formula	space group	method	mean imaginary relative permittivity ε″ due to interband transitions in the 800–2500 nm range	volume-normalized absorption cross-section of a small spherical particle in water, averaged over λ = 700–1350 nm [μm² per μm³]	volume-normalized absorption cross-section of a small spherical particle in water, averaged over λ = 400–700 nm [μm² per μm³]
Rh<sub>2</sub>Ir	Cmcm, no. 63	r2SCAN	98.0	1.4	6.6
Na8CaPd	Cmcm	r2SCAN	7.5	2.7	115.0
TaMoRe<sub>2</sub>	Fm-3m, no. 225	r2SCAN	61.0	2.6	10.4